DFT results

As measured, SnO2 (P42/mnm) has an electron affinity of 4.8 eV.
Task: estimate the LDA result for the (001) surface of alpha-PbO2-type SnO2 (Pbcn) (10.6 Å film).
Answer: electron affinity χ 7.00 eV

Experimentally, V2O5 (Pmmn) has an electron affinity of 6.46 eV.
Q: What does LDA give for an ultrathin sheet of α-V2O5 (Pmmn) (2 layers)?
A: The electron affinity χ is 7.26 eV.